Calculated properties

DFT-PBEsol predicts that cubic BaF$_2$ has a frequency of the lowest Γ-point optical mode (negative values denote imaginary frequencies) of 183.5 cm^-1.

DFT-PBE predicts that cubic Li$_3$Sb (under biaxial strain of +2.4% in the (111) plane, other dimensions fixed) has a frequency of the lowest Γ-point optical mode (negative values denote imaginary frequencies) of 140.3 cm^-1, a mean high-frequency relative permittivity of 10.34 and a zero-frequency electronic refractive index (directional average) of 3.215.

MACE-MPA-0 (machine-learned potential) predicts that BiLiO$_3$ (R3c) has a frequency of the lowest Γ-point optical mode (negative values denote imaginary frequencies) of 114.4 cm^-1.

PW91 predicts that a two-dimensional crystal of Bi$_2$Te$_3$ (biaxial strain ε$_∥$ = -1%) has a frequency of the lowest Γ-point optical mode (negative values denote imaginary frequencies) of 38.79 cm^-1.

SevenNet-0 (machine-learned potential) predicts that Al$_2$CoNi (P4/mmm) (at the lattice parameters of RuCoAl$_2$) has a frequency of the lowest Γ-point optical mode (negative values denote imaginary frequencies) of 113.8 cm^-1.

MACE-MPA-0 (machine-learned potential) gives Al$_4$AsPSe$_3$ (P$\bar{6}$m2) a frequency of the lowest Γ-point optical mode (negative values denote imaginary frequencies) of -59.86 cm^-1.

DFT-PBE predicts that CdMgSe$_2$ (R3m) (-0.5% (10$\bar{1}$0) biaxial strain) has a frequency of the lowest Γ-point optical mode (negative values denote imaginary frequencies) of 43.76 cm^-1.

GFN1-xTB (tight binding) predicts that Sn$_3$SiGe$_4$ (P3m1) has a frequency of the lowest Γ-point optical mode (negative values denote imaginary frequencies) of 19.58 cm^-1.

PBE+D3(BJ) gives WMoS4 (P-6m2) (+2.4% uniaxial strain along [11-20], other dimensions held) a frequency of the lowest Γ-point optical mode (negative values denote imaginary frequencies) of 30.69 cm^-1, a mean high-frequency relative permittivity of 12.26 and a zero-frequency electronic refractive index (directional average) of 3.502.

DFT (LDA) gives GaIn$_2$NAs$_2$ (Imm2) a frequency of the lowest Γ-point optical mode (negative values denote imaginary frequencies) of 45.84 cm^-1.

DFT (LDA) gives Al$_2$InSb$_3$ (I$\bar{4}$m2) a frequency of the lowest Γ-point optical mode (negative values denote imaginary frequencies) of 46.38 cm^-1.

MACE-MPA-0+D3(BJ) (machine-learned potential) gives InGaSeTe (P-6m2) (at 4 GPa) a frequency of the lowest Γ-point optical mode (negative values denote imaginary frequencies) of 18.87 cm^-1.